{"formula": "RhMg₂Sr", "sg": "R3m", "xc": "r2SCAN meta-GGA", "volume per atom [Å³/atom]": 26.0}
{"formula": "Ni₄Sr₃Sb₄", "sg": "I-42m", "xc": "DFT-LDA", "electronic DOS in a window of about ±0.4 eV centered on the Fermi energy [states/eV per atom]": 0.667}
{"formula": "Ga₂InP₃", "sg": "P3m1", "case": "Hᵢ⁰, 36-atom cell", "xc": "DFT (PBEsol)", "remark": "doubtful", "total spin moment per cell [μB]": 0.264, "max. atomic spin moment ms [μB]": 0.045}
{"formula": "Fe₂SrOS₂", "sg": "Pmmn", "case": "Ga(Fe), 25% Ga", "xc": "LAK", "remark": "not the ground state", "electronic DOS in a window of about ±0.4 eV centered on the Fermi energy [states/eV per atom]": 0.280, "spin polarization ratio near the Fermi energy [%]": -99.99, "total spin moment per cell [μB]": 11, "max. atomic spin moment ms [μB]": 3.507}
{"formula": "RuV", "case": "(110) surface slab, about 13 Å thick", "xc": "HSE06 hybrid DFT", "electronic DOS in a window of about ±0.2 eV centered on the Fermi energy [states/eV per atom]": 0.917}
{"formula": "LaBSiO₅ stillwellite", "sg": "P3₁", "case": "Cuᵢ⁰, 24-atom cell", "xc": "HSE06 hybrid DFT", "max. displacement of host atoms [Å]": 1.115}
{"formula": "Pb3Zn2S5", "sg": "Cm", "case": "neutral S-on-Pb antisite (site 3 of 3), 30-atom cell, from the pure elements", "xc": "PET-OMat-S (machine-learned potential)", "defect formation enthalpy ΔHf [eV]": 2.08}
{"formula": "AgSbS", "sg": "Pnma", "case": "(100) surface, 6.2 Å film", "xc": "PET-MAD-S 1.6 (machine-learned potential)", "E_surf [J m-2]": 0.24}